First-principles data

crystal & symmetry & system & method & remark & result \\
\hline
VO & P4/nmm & [100], [001] shear strain component = +1.5% & r2SCAN & without LO-TO splitting & highest zone-center phonon frequency 501 cm⁻¹ \\
W & P6/mmm & - & r²SCAN-L & - & density of states within about 0.2 eV of the Fermi level 1.338 states/eV per atom; mean Fermi velocity 3.424 10⁵ m/s \\